Q: What does PBEsol on HSE06 geometries give for a strontium-for-zirconium substitution (Sr_Zr) in monoclinic ZrO2 in P21/c, No. 14 (charge -1, spin 1/2, about C1 symmetry, nucleus: Zr with 7 O at 1.98 to 2.34 Å, 2.11 Å from the atom with the most spin) (remark: this charge is never the stable one)?
A: The quadrupole coupling eQVzz/h of ⁹¹Zr is -42.1 MHz and the net spin on the atom (in its Voronoi cell) is -0.010 electrons.

Task: estimate the PBEsol on HSE06 geometries result for the complex formed by a tantalum-for-hafnium substitution and a vacancy on the oxygen sublattice (Ta_Hf–V_O) in HfZrO4 in Pc, No. 7 (polar orthorhombic phase, Hf and Zr in alternate (001) planes, charge -2, spin 1/2, on the O site with 1 Hf and 2 Zr at a mean 2.11 Å, about C1 symmetry, nucleus: Zr with 6 O at 2.03 to 2.31 Å, 3.06 Å from the atom with the most spin) (remark: not checked against measurements).
Answer: quadrupole coupling eQVzz/h of ⁹¹Zr 23.1 MHz

Task: estimate the DD-PBE0 on HSE06 geometries result for a vacancy of O next to a vacancy of Si in ZrSiO4 in I41/amd (charge -1, spin 1/2, about C1 symmetry, nucleus: Zr with 8 O at 2.07 to 2.28 Å, 2.07 Å from the atom with the most spin) (remark: this charge is never the stable one).
Answer: quadrupole coupling eQVzz/h of ⁹¹Zr -28.1 MHz and net spin on the atom (in its Voronoi cell) -0.005 electrons